Calculated properties

crystal  space group  case  functional  remark  result
SnSeTe  P$\bar{3}$m1  (0001) biaxial strain, ε = -1.5%  DFT-LDA  -  volume per atom 26 Å³ per atom
Heusler ScCu2In  Fm-3m  -1% biaxial strain in the (001) plane  HSE  -  lowest zone-center optical phonon frequency (negative if imaginary) 120.3 cm^-1
W$_{2}$B  I4/mcm  (110) biaxial strain, ε = +0.75%  AM05  -  electronic DOS in a window of about ±0.2 eV centered on the Fermi energy 0.577 states/eV per atom
MgSnF6  Fm-3m  at 16 GPa  GGA-PBEsol  -  lowest zone-center optical phonon frequency (negative if imaginary) -149.4 cm^-1; average high-frequency dielectric constant 1.993; directionally averaged long-wavelength refractive index 1.412; optical birefringence (extraordinary minus ordinary) 0.000
Zn5S2Se2Te  R3m  -  Stillinger-Weber (force field)  -  elastic modulus C$_{44}$ 31.27 GPa; Poisson's ratio (Voigt–Reuss–Hill average) 0.324; v$_{L}$ (polycrystal) 5.346 km s⁻¹; polycrystalline transverse sound velocity 2.731 km s⁻¹; Debye characteristic temperature from elastic data 320.1 K
BaPb$_{3}$O$_{4}$  I4mm  [100] axis strained uniaxially by -0.75%  r²SCAN  -  volume per atom 21 Å³ per atom
BiInS3  Cmc21  -  PET-OMat-S+D3(BJ) (machine-learned potential)  without LO-TO splitting  highest-frequency Γ mode without LO–TO splitting 327 cm^-1
AgCuSb  F$\bar{4}$3m  -  LDA+SOC  -  calculated band gap 0.0 eV
VF$_{2}$Cl$_{2}$  P2/c  at a pressure of 3 GPa  r²SCAN  -  calculated band gap 0.2 eV
GaB$_{4}$P$_{4}$Sb  I$\bar{4}$  -  GGA-PBEsol  -  E$_{form}$ -0.2 eV/atom
Cd$_{4}$Zn$_{3}$S$_{6}$Se  R3m  -  HSE  -  calculated band gap 1.7 eV
HfWS2Te2  P3m1  -  rVV10  -  E$_{form}$ -0.6 eV/atom